Task: estimate the r²SCAN-L result for C (Fd-3m).
Answer: TO phonon at Γ 1296 cm⁻¹ and LO phonon at Γ 1296 cm⁻¹
Experimentally, it has a zone-centre TO phonon of 1332 cm⁻¹ (diamond, first-order Raman shift) and a zone-centre LO phonon of 1332 cm⁻¹ (diamond).

Task: estimate the PBE+D3 result for cryolite-type K3YF6 (P2_1/c) (remark: the highest polar mode's).
Answer: TO phonon at Γ 399 cm⁻¹

Task: estimate the revPBE+D3 result for kyawthuite (BiSbO4) (C2/c) (remark: the highest polar mode's).
Answer: TO phonon at Γ 665 cm⁻¹

Q: What does PBE+U give for scheelite-type PbMoO4 (remark: the highest polar mode's)?
A: The TO phonon at Γ is 743 cm⁻¹.